formula, symmetry, method, spin polarization P of the electric current [%]
triclinic Cs5Np2F12, "P-1, #2", r2SCAN+U, 100
rhombohedral K4NaNp3O8, "R-3m, #166", r2SCAN+U, 100
Pu2O2Cl5, Cmmm, r2SCAN+U, 100
monoclinic Cu3Fe(PO4)4, "Pm, #6", r2SCAN+U, 51
EuMg5As4, P-3m1, r²SCAN, 100
Sr2F5, Ibam, r²SCAN, -100
tetragonal Fr2CuBrCl3, "I4mm, #107", r2SCAN+rVV10, -100
rhombohedral Co3TeO8, "R-3m, #166", r2SCAN+U+rVV10, -100